Calculated properties

PET-MAD-S 1.6 (machine-learned potential) gives In2Al3PAs4 (I-4m2) (+1.2% [001]/[100] shear strain) an E_strained − E_unstrained of 0.508 meV/atom and a shear stress τ of 0.553 GPa.

DFT (PBEsol) predicts that BiNbO4 (bismuth niobate) (C2/c) (-2% (001) biaxial strain) has an E_strained − E_unstrained of 6.627 meV/atom and an average of the two in-plane principal stresses (tension taken as positive) of -4.262 GPa.

DFT (r2SCAN) predicts that In5AlP4As2 (P3m1) (+0.8% (0001) biaxial strain) has an E_strained − E_unstrained of 1.485 meV/atom and an average of the two in-plane principal stresses (tension taken as positive) of 1.143 GPa.

bond-order (force field) predicts that zinc-blende cadmium telluride (uniaxial [110] strain of +0.8%) has an E_strained − E_unstrained of 0.293 meV/atom and a tension-positive uniaxial stress of 0.343 GPa.